DFT results

rVV10 run on FeBr₄ (space group I4̄2m, tetragonal) finished: density of states within about 0.2 eV of the Fermi level = 0.835 states/eV per atom, spin polarisation near the Fermi level = 99.64 %, largest spin moment on one atom = 3.202 μB
HISS run on DyOF (space group R3̄m, rhombohedral) finished: density of states within about 0.2 eV of the Fermi level = 1.566 states/eV per atom, spin polarisation near the Fermi level = -100 %, largest spin moment on one atom = 4.932 μB
DFT-r2SCAN run on PdFePt₂ (space group Imm2, orthorhombic) finished: density of states within about 0.2 eV of the Fermi level = 0.758 states/eV per atom, mean Fermi velocity = 4.114 10⁵ m/s, spin polarisation near the Fermi level = -46.31 %, largest spin moment on one atom = 3.385 μB
PBEsol+D3(BJ) run on Ba₂KO₆Br (space group Fm3̄m, cubic) finished: volume = 14.6 Å³ per atom
DFT-r2SCAN run on Zn₂Au₄ScMg (space group R3m, rhombohedral), ordered, space group R3m, 75% unlike pairs finished: theoretical band gap = 0.00 eV
DFT-r2SCAN run on AuSrGe₂ (space group Cmcm, orthorhombic), under biaxial strain of +2% in the (001) plane finished: density of states within about 0.2 eV of the Fermi level = 0.324 states/eV per atom, energy relative to the unstrained cell = 2.901 meV/atom, mean in-plane stress, positive in tension = 1.288 GPa
PET-OMat-S (machine-learned potential) run on Ba2MgBi2 (space group Cmc21), -1.6% uniaxial strain along [010] finished: volume = 41.2 Å³ per atom
HSEsol run on Ti3MoRu3Co (space group P4mm), +2% biaxial strain in the (100) plane finished: theoretical band gap = 0.00 eV